First-principles data

We ran r2SCAN+U on Y2Ni2O5 (P-1) and found that its theoretical VBM–CBM gap is 2.49 eV. When ZnSbCl7 (C2) is calculated with r2SCAN+rVV10, the theoretical VBM–CBM gap is 0.78 eV.